Computed values

Pd32P (Pm-3m), no spin by r2SCAN → density 11.50 g/cm³, cohesive energy 4.12 eV/atom, states at Fermi level 1.866 per eV per atom
tetragonal ScTiSn (I4/mmm, #139) by r2SCAN → density 5.37 g/cm³, energy above competing phases 16 meV/atom, cohesive energy 4.54 eV/atom, states at Fermi level 0.59 per eV per atom
CuZn2GaTe4 (I-42m) by r2SCAN → density 5.76 g/cm³, energy above competing phases 5 meV/atom, cohesive energy 2.80 eV/atom
TlSb(PO4)2 (P-3) by r2SCAN+rVV10 → density 5.06 g/cm³, energy above competing phases -21 meV/atom, cohesive energy 4.94 eV/atom
rhombohedral Ti4WC5 (R-3m, #166) by r2SCAN+rVV10 → density 7.15 g/cm³, energy above competing phases 48 meV/atom, cohesive energy 7.49 eV/atom, states at Fermi level 0.20 per eV per atom
monoclinic BaSiO3 (P2_1/c, #14) by r2SCAN+rVV10 → density 4.66 g/cm³, energy above competing phases 12 meV/atom, cohesive energy 6.39 eV/atom; vs expt.: BaSiO3 (orthorhombic, P212121): density = 4.399 g/cm³ (298 K)
Fe64PdSi63 (Pm-3m) by r2SCAN → density 6.94 g/cm³, energy above competing phases 24 meV/atom, cohesive energy 4.92 eV/atom, states at Fermi level 0.13 per eV per atom
tetragonal Mg2Rh4GaGe (P4/mmm, #123) by r2SCAN → density 9.04 g/cm³, energy above competing phases -15 meV/atom, cohesive energy 4.70 eV/atom, states at Fermi level 0.19 per eV per atom
cubic ordered Hf0.125Ti0.875N (Fm-3m, #225) by r2SCAN → density 6.64 g/cm³, energy above competing phases 19 meV/atom, cohesive energy 6.76 eV/atom, states at Fermi level 0.43 per eV per atom
triclinic Li16Tl15CuZn16S32 (P1, #1), non-spin-polarized by r2SCANh → density 5.28 g/cm³
cubic Pt (Fm-3m, #225), non-spin-polarized by r2SCAN → density 21.18 g/cm³, cohesive energy 5.65 eV/atom; vs expt.: Pt (Fm-3m): density = 21.45 g/cm³ (pure), cohesive energy = 5.84 eV per atom (0 K)
hexagonal Zr2Si (P-62m, #189) by r2SCAN → density 5.88 g/cm³, energy above competing phases 56 meV/atom, cohesive energy 6.12 eV/atom, states at Fermi level 0.56 per eV per atom; vs expt.: Zr2Si (Al2Cu type, I4/mcm): density = 6.04 g/cm³
Hf6Ni7Al16 (Fm-3m) by r2SCAN → density 7.45 g/cm³, energy above competing phases -40 meV/atom, cohesive energy 5.07 eV/atom, states at Fermi level 0.35 per eV per atom
tetragonal BaSr4Au2O8 (I4/mmm, #139) by r2SCAN → density 7.16 g/cm³, energy above competing phases -7 meV/atom, cohesive energy 4.75 eV/atom
Zn2GeSiN4 (P21) by r2SCAN+rVV10 → density 5.56 g/cm³, energy above competing phases 5 meV/atom, cohesive energy 4.63 eV/atom
orthorhombic LaNiCd (Cmcm, #63) by r2SCAN → density 7.63 g/cm³, energy above competing phases 19 meV/atom, cohesive energy 3.55 eV/atom, states at Fermi level 0.63 per eV per atom
triclinic Be7NiAl8Si8N24 (P1, #1) by r2SCAN → density 3.39 g/cm³, energy above competing phases 60 meV/atom, cohesive energy 5.78 eV/atom
hexagonal Ca3Be2Si4 (P-62m, #189) by r2SCAN → density 2.38 g/cm³, energy above competing phases 5 meV/atom, cohesive energy 4.08 eV/atom, states at Fermi level 0.29 per eV per atom
Sc4N3 (C2/m) by r2SCAN → density 3.97 g/cm³, energy above competing phases 12 meV/atom, cohesive energy 6.23 eV/atom, states at Fermi level 0.31 per eV per atom
triclinic Sc2Si3 (P-1, #2) by r2SCAN → density 3.37 g/cm³, energy above competing phases 74 meV/atom, cohesive energy 5.03 eV/atom, states at Fermi level 0.43 per eV per atom
tetragonal Co5Al4Si (P4/mmm, #123) by r2SCAN → density 6.42 g/cm³, energy above competing phases 15 meV/atom, cohesive energy 4.79 eV/atom, states at Fermi level 0.31 per eV per atom
monoclinic Ag3BiSe4 (Cm, #8) by r2SCAN+rVV10 → density 7.47 g/cm³, energy above competing phases 94 meV/atom, cohesive energy 2.98 eV/atom
tetragonal AlTa2O6 (P4_2/mnm, #136) by r2SCAN+rVV10 → density 8.41 g/cm³, energy above competing phases 35 meV/atom, cohesive energy 7.29 eV/atom
cubic LaCu3Ni4O12 (Im-3, #204) by r2SCAN → density 6.68 g/cm³, energy above competing phases -17 meV/atom, cohesive energy 4.71 eV/atom, states at Fermi level 0.17 per eV per atom
hexagonal BaNi3Si2 (P6_3/mmc, #194) by PBEsol → density 6.24 g/cm³, energy above competing phases 43 meV/atom, states at Fermi level 0.64 per eV per atom
Cu8In7SbSe8S8 (C2) by r2SCANh → density 5.22 g/cm³, energy above competing phases 36 meV/atom
orthorhombic Ti5VRh6 (Immm, #71) by r2SCAN → density 8.61 g/cm³, energy above competing phases -2 meV/atom, cohesive energy 5.84 eV/atom, states at Fermi level 0.59 per eV per atom
LaFe10Ga3C (Fmm2) by r2SCAN → density 7.39 g/cm³, energy above competing phases 73 meV/atom, cohesive energy 4.57 eV/atom, states at Fermi level 0.52 per eV per atom
triclinic NbWO5 (P-1, #2) by r2SCAN+U → density 7.08 g/cm³, energy above competing phases 41 meV/atom
monoclinic Co2PdNb4Se12 (C2/m, #12) by r2SCAN+rVV10 → density 6.32 g/cm³, energy above competing phases -6 meV/atom, cohesive energy 4.69 eV/atom, states at Fermi level 0.10 per eV per atom
Cd3ZnS4 (P-43m) by r2SCAN → density 4.63 g/cm³, energy above competing phases 13 meV/atom, cohesive energy 2.90 eV/atom
cubic NiGe2 (Fm-3m, #225) by r2SCAN → density 7.38 g/cm³, energy above competing phases 59 meV/atom, cohesive energy 4.24 eV/atom, states at Fermi level 0.34 per eV per atom